Simulation summary

Formula  Space group  Case  Functional  Remark  Result
tetragonal Al4Nb2La  I4/mmm, #139  -  PBEsol  -  N(E) within ~0.4 eV of E_F 0.700 states/eV per atom
tetragonal GaNi3Ca2Ge4  P-4m2, #115  neutral Ni-on-Ge antisite (Ni_{Ge}) (site 2 of 3), 30-atom cell  r2SCAN  -  N(E) within ~0.4 eV of E_F 0.474 states/eV per atom
trigonal Zn2CaSrSi2  P-3m1, #164  neutral Ca-on-Zn antisite (Ca_{Zn}), 24-atom cell  r2SCAN  doubtful: the average over energy may be far from the value at the Fermi level itself, and can even change the other way  N(E) within ~0.4 eV of E_F 0.272 states/eV per atom
hexagonal Mn6ScGe6  P6/mmm, #191  Si-for-Ge substitution (Si_{Ge}) (site 3 of 3), 1 in 18  r2SCAN  -  N(E) within ~0.4 eV of E_F 0.387 states/eV per atom; spin polarization near E_F -17.95 %; net magnetic moment of the simulation cell (spin only) 37.99 Bohr magnetons; highest spin magnetic moment among all atomic sites 2.477 Bohr magnetons
Ba2Au3Ge  Pmm2  -  HSE06  -  N(E) within ~0.4 eV of E_F 0.418 states/eV per atom
tetragonal InAu4Sr2Si3  P-4m2, #115  neutral Au vacancy (V_{Au}) (site 1 of 3), 30-atom cell  r2SCAN  -  N(E) within ~0.4 eV of E_F 0.382 states/eV per atom
tetragonal Co2CaSiGe  I4mm, #107  In-for-Ge substitution (In_{Ge}), 11.1% In  r²SCAN+rVV10  -  N(E) within ~0.4 eV of E_F 0.445 states/eV per atom
tetragonal La8SiSb5  I-4, #82  neutral La self-interstitial (La_{i}), 28-atom cell  HSE06  -  N(E) within ~0.4 eV of E_F 0.708 states/eV per atom
triclinic Ca5Sr4Ba4  P-1, #2  neutral Sr-on-Ca antisite (Sr_{Ca}) (next to 4 Ba and 8 Ca), 26-atom cell  optPBE-vdW  -  N(E) within ~0.4 eV of E_F 1.600 states/eV per atom
rhombohedral PdFeLa2O6  R-3, #148  Pt-for-Pd substitution (Pt_{Pd}), 1 in 4  HISS  not the ground state  N(E) within ~0.4 eV of E_F 0.066 states/eV per atom; spin polarization near E_F -100 %; net magnetic moment of the simulation cell (spin only) 16 Bohr magnetons; highest spin magnetic moment among all atomic sites 4.100 Bohr magnetons
monoclinic Bi2RuCaO8  P2/m, #10  neutral O vacancy (V_{O}) (site 1 of 3), 24-atom cell  r2SCAN  -  N(E) within ~0.4 eV of E_F 0.422 states/eV per atom
delafossite PdCoO2  R-3m  B substituting for Co, 1 in 7  PBEsol  -  N(E) within ~0.4 eV of E_F 0.384 states/eV per atom
tetragonal perovskite NbSrO3  I4/mcm, #140  neutral O vacancy (V_{O}) (6-fold site), 40-atom cell  TM  -  N(E) within ~0.4 eV of E_F 0.306 states/eV per atom
hexagonal Cu2Y2Te  P-6m2, #187  -  LDA  -  N(E) within ~0.4 eV of E_F 0.641 states/eV per atom
Ti2Ta3Ge3  P63/mcm  neutral Ti-on-Ta antisite, 32-atom cell  HSE06  doubtful: the cells may differ in a second way, such as a distortion that only some of them made, so their differences needn't come from the stated change  N(E) within ~0.4 eV of E_F 0.482 states/eV per atom
tetragonal Ga4Pd3IrY2  P-4m2, #115  -  HSE06  -  N(E) within ~0.4 eV of E_F 0.449 states/eV per atom
orthorhombic ZnAu5Pd2  Pbam, #55  -  HSE06  -  N(E) within ~0.4 eV of E_F 0.216 states/eV per atom
tetragonal ZnPd6Mo  P4/mmm, #123  neutral Zn-on-Pd antisite (Zn_{Pd}) (next to 4 Mo and 8 Pd), 32-atom cell  HSE06  -  N(E) within ~0.4 eV of E_F 0.349 states/eV per atom
HfZrTa2Te8  P-3m1  neutral Ta vacancy, 36-atom cell  r²SCAN+rVV10  -  N(E) within ~0.4 eV of E_F 0.435 states/eV per atom
PtSSe  P-3m1  Ga substituting for Pt, 1 in 8  rev-vdW-DF2  -  N(E) within ~0.4 eV of E_F 0.220 states/eV per atom
Lu5Si3  P63/mcm  -  r²SCAN+SOC  -  N(E) within ~0.4 eV of E_F 0.468 states/eV per atom
orthorhombic AlPt3Ca2Si4  C222, #21  Pd-for-Pt substitution (Pd_{Pt}) (4-fold site), 1 in 9  HSE03  -  N(E) within ~0.4 eV of E_F 0.300 states/eV per atom
tetragonal In6Pt  P4/mmm, #123  neutral Pt vacancy (V_{Pt}), 28-atom cell  WC  -  N(E) within ~0.4 eV of E_F 0.474 states/eV per atom
Ti2GeN  R-3m  Ga substituting for Ge, 1 in 7  r2SCAN  -  N(E) within ~0.4 eV of E_F 0.619 states/eV per atom
tetragonal Zn3AuSc4  P4/mmm, #123  Mg-for-Zn substitution (Mg_{Zn}) (site 3 of 3), 1 in 12  WC  -  N(E) within ~0.4 eV of E_F 0.838 states/eV per atom
Zr2PdAl  P4/mmm  -  optB88-vdW  -  N(E) within ~0.4 eV of E_F 0.771 states/eV per atom
monoclinic copper(I) telluride  C2/m, #12  neutral Cu self-interstitial (Cu_{i}), 24-atom cell  rVV10  -  N(E) within ~0.4 eV of E_F 0.273 states/eV per atom
tetragonal NiPd3Fe4  I4/mmm, #139  -  PBEsol  -  N(E) within ~0.4 eV of E_F 0.744 states/eV per atom; spin polarization near E_F -51.19 %; highest spin magnetic moment among all atomic sites 2.869 Bohr magnetons
monoclinic tantalum triselenide  P2_1/m, #11  -  r²SCAN+D3(BJ)  -  N(E) within ~0.4 eV of E_F 0.171 states/eV per atom
tetragonal CoRhNb2  P4/mmm, #123  -  r2SCAN  -  N(E) within ~0.4 eV of E_F 0.965 states/eV per atom
Y5Ir2Ga  Fmmm  -  r2SCAN  -  N(E) within ~0.4 eV of E_F 0.882 states/eV per atom
FeAl2  Fd-3m  neutral Fe vacancy, 24-atom cell  SCAN+rVV10  -  N(E) within ~0.4 eV of E_F 0.445 states/eV per atom; spin polarization near E_F -39.26 %; net magnetic moment of the simulation cell (spin only) 8.941 Bohr magnetons; highest spin magnetic moment among all atomic sites 2.149 Bohr magnetons